Simulation summary

VMo₂CrN₄ (112̄0) (P3m1), 6.9 Å slab by HSE06 hybrid DFT => computed energy gap 0.0 eV
Zr3Te (P4/mmm), (110) surface, 7.8 Å film by SCAN+rVV10 => computed energy gap 0.0 eV
BaCaSn, thin (001)-oriented layer, about 10 Å thick, with magnesium in place of the outermost barium by HISS => computed energy gap 0.5 eV
Y2Pt2Sn (P4/mbm), (100) surface, 11.4 Å film by HSE06 hybrid DFT => computed energy gap 0.0 eV
TaAlCoCu₃ (R3m) by r2SCAN meta-GGA => computed energy gap 0.0 eV
Pd₃NiSe₈ (C2/m), atomically thin sheet, 1-layer-thick film by HSE06+D3(BJ) => computed energy gap 0.9 eV
ordered CdS₀.₈Se₀.₂ (100) (I4̄), 18.6 Å slab by HSE06 hybrid DFT => computed energy gap 1.6 eV
ordered In₀.₆Al₀.₄Sb (100) (Imm2), 9.0 Å slab by HSEsol => computed energy gap 1.3 eV